| Compound | Case | Method | Remark | Result |
|---|---|---|---|---|
| clean Ge(100)-p(2×2) with buckled dimers | reaction InMe2* → InMe* + Me* (further dissociation; following InMe3 → InMe2* + Me*; the grafted In is bonded to two Ge of the surface), 1.28 nm² cell | HSE06-D3(BJ)//r²SCAN+rVV10 | not checked against measurements | reaction energy (ΔE$_{rxn}$) -0.72 eV; reaction energy to the product at the most stable site found -1.11 eV |
| *CH$_2$CHCHCH → *CHCHCHCH + *H on the Hf/N-terminated HfN(100) facet | - | rev-vdW-DF2 | not checked against measurements | reaction energy for separately adsorbed reactants and products 0.18 eV |